DFT results

At the optB88-vdW level, the (001) surface of CaIn2Ir4Sn4 (I-42m) (4.8 Å film) (remark: doubtful: it includes the strain energy of another functional's geometry) shows a γ$_{surf}$ of 1.3 J/m^2.